Calculated properties

Formula; Symmetry; Functional; Result
PaMo₃O₁₀ (protactinium molybdenum oxide); P6mm; r²SCAN+U; net magnetization per magnetic atom after relaxation of the spin directions 1.00 μ_B
CsPaSe₃ (cesium protactinium selenide); P6₃/mmc; HSEsol; formation enthalpy -1.6 eV/atom
SrMoAs₂ (strontium molybdenum arsenide); I4̄2d; r²SCAN+rVV10; "volumetric mass density 5.21 g/cc; energy relative to competing phases 431 meV per atom; cohesion energy 3.90 eV/atom; density of states at the Fermi energy 0.34 per eV per atom"
Mn₂C (manganese carbide); Pnnm; r2SCAN; "volumetric mass density 6.39 g/cc; energy relative to competing phases -14 meV per atom; cohesion energy 4.77 eV/atom; density of states at the Fermi energy 0.45 per eV per atom"